Computed values

Crystal; Symmetry; Method; Result
MoKSbO₅; P2₁/c; DFT-r2SCAN; "abs(CQ) for Mo 1.41 MHz; highest ν_NQR(Mo) 0.387 MHz; electric field gradient Vzz at Sb -38.7 ×10²¹ V/m²; EFG asymmetry parameter η at the Sb site 0.58; abs(CQ) for Sb 508 MHz; highest ν_NQR(Sb) 144 MHz"
WNb₁₄Ge; Cmmm; DFT-r2SCAN; enthalpy of formation -0.06 eV/atom